[PBE] hexagonal Co3Cu (#187), Ni dopant on a Co site (next to 12 Co), doped with 3.7% nickel: density of states within about 0.4 eV of the Fermi level = 0.977 states/eV per atom, spin polarisation near the Fermi level = -61.26 %, net spin moment of the cell = 41.41 μB, largest spin moment on one atom = 1.613 μB
[LDA] rhombohedral PbSb2Te4 (#166): calculated band gap = 0.24 eV
[PBEsol] monoclinic Bi3SbS2Te4 (010) (#8), thickness t = 8.5 Å (remark: doubtful: it includes the strain energy of another functional's geometry): surface energy = 0.43 J/m²
[MACE-MPA-0+D3(BJ) (machine-learned potential)] monoclinic Sc2YAlO6 (#8), neutral missing Sc atom (site 1 of 2), pure-element reservoirs, 30-atom supercell: formation energy = 10.31 eV
[SevenNet-l3i5 (machine-learned potential)] alpha-cristobalite GeO2 (P41212), Sb substituting for Ge, 1 in 8: substitution energy = 1.99 eV
[PBE] trigonal CoIr2Si6 (#164), Ga dopant on a Si site (next to 4 Ir and 6 Si), 1-in-24 replacement: density of states within about 0.4 eV of the Fermi level = 0.363 states/eV per atom
[rVV10] YBr (P-3m1), sheet, 3 layers: density of states within about 0.2 eV of the Fermi level = 1.374 states/eV per atom
[PBE] rhombohedral Li3Ga2 (0001) (#166), thickness t = 4.6 Å: surface energy = 0.66 J/m²
[MACE-MPA-0 (machine-learned potential)] orthorhombic EuAg3Au2 (#65): bulk modulus = 71 GPa
[GLLB-SC] orthorhombic SbAsS3 (#31): mean electron effective mass = 0.55 electron masses
[PET-MAD-S 1.6 (machine-learned potential)] LiNbO3-type ZnSnO3 (R3c), (11-20) surface, 5.4 Å film: surface energy = 1.46 J/m²
[LDA] C49 TiSi2 (Cmcm), (001) surface, 7.1 Å film (remark: doubtful: it includes the strain energy of another functional's geometry): surface energy = 1.97 J/m²